Simulation summary

At the r2SCAN+rVV10 level, RbCeTe4 (P4/nbm) shows an absolute local spin moment on Ce including SOC of 0.97 μ_B.

At the r2SCAN level, TiTa8W2 (No. 12) shows an absolute local spin moment on Ti including SOC of 0.39 μ_B.

According to r2SCAN+rVV10, Fr2PaAt6 (No. 225) has an absolute local spin moment on Pa including SOC of 1.00 μ_B.

At the r2SCAN+rVV10 level, HgUCl4 (No. 15) shows an absolute local spin moment on U including SOC of 1.75 μ_B and a net spin moment μ_S from a spin-orbit calculation of 1.89 μB per formula unit.

According to r2SCAN, Ba5Pt2AlO11 (No. 62) has an absolute local spin moment on Pt including SOC of 0.07 μ_B and a net spin moment μ_S from a spin-orbit calculation of 0.38 μB per formula unit.

At the r2SCAN+U level, MnSn2NbO8 (No. 65) shows an absolute local spin moment on Mn including SOC of 3.38 μ_B.

At the r2SCAN+U level, Fr3CrF6 (No. 225) shows an absolute local spin moment on Cr including SOC of 2.42 μ_B and a net spin moment μ_S from a spin-orbit calculation of 3.00 μB per formula unit.

At the r2SCAN+U level, Ra2CoNbO6 (No. 139) shows an absolute local spin moment on Co including SOC of 2.92 μ_B.